DFT results

Task: estimate the BEEF-vdW on rev-vdW-DF2 geometries result for an ordered monolayer of the silanetriol C11H26O3Si (O-H* + R-Si(OH)3 → O-Si(OH)2R* + H2O, R = undecyl) on (0001)-oriented β-Si₃N₄ functionalized with OH (6.0 nm⁻²) and NH (6.0 nm⁻²) (remark: not checked against measurements; the silanes aren't cross-linked; a small difference, which magnifies errors).
Answer: reaction energy per added molecule (on going from 2.00 to 4.00 per nm², negative if favourable) -0.3 eV